DFT results

Formula & Case & Theory & Remark & Result \\
\hline
OH-terminated α-Al2O3(0001) with 15.3 bridging OH nm⁻² & band of the symmetric C-H stretch of CH3 bonded to N (2 modes per cell) at the reacting site before the step O-H* + O-SiMe2(NMe2)* → (O)2SiMe2* + HNMe2 (earlier: SiMe2(NMe2)2 binds at O-H and loses NMe2 as HNMe2), cell area 1.4 nm² & r2SCAN+rVV10 & such values missed their lab check in r2SCAN+rVV10 & intensity-weighted average harmonic wavenumber 2940 1/cm; 0→1 transition wavenumber (Morse oscillator estimate) 2804 1/cm; harmonic wavenumber with deuterium substituted for hydrogen 2115 1/cm \\
Q³ α-cristobalite SiO2(101) surface (4.9 SiOH nm⁻²) & band of the bend of OH bonded to Si (mixed with the antisymmetric Al-O stretch of OH bonded to Al; the lower in wavenumber of 2 such; one mode per cell) at the reacting site before the step Al-O-H* + Hf(NMe2)4 → Al-O-Hf(NMe2)3* + HNMe2 (earlier: AlMe3 monomer binds at O-H and loses Me as CH4, then H2O replaces the grafted group's Me with OH, releasing CH4 (twice)), cell area 1.6 nm² & rev-vdW-DF2 & such values missed their lab check in r2SCAN+rVV10; less sure, as it couples to atoms that were held & harmonic frequency ω 818 1/cm \\
(2×1) reconstruction of clean Si(001) & band of the wag of GeH2 bonded to two Ge (one mode per cell) at the reacting site after the step Ge2H6(g) → Ge2H5* + H* (at neighbouring atoms of two dimers in one row (bare Si and bare Ge)), cell area 2.4 nm² & PBEsol & the product may have lower forms & harmonic frequency ω 566 1/cm \\
aminated monoclinic HfO2(001) with surface densities of 3.8 bridging NH2/nm² and 3.8 bridging OH/nm² & band of the wag of NH2 bonded to two Hf (mixed with the twist of NH2 bonded to two Hf; 3 modes per cell) at the reacting site before the step N-H* + HfCl4 → N-HfCl3* + HCl, cell area 1.1 nm² & r2SCAN+rVV10 & such values missed their lab check in r2SCAN+rVV10 & intensity-weighted average harmonic wavenumber 724 1/cm; harmonic wavenumber with deuterium substituted for hydrogen 559 1/cm \\